Crystal; Symmetry; Method; Volume [Å³/atom]
CoMn2O5; P21; r²SCAN+U; 10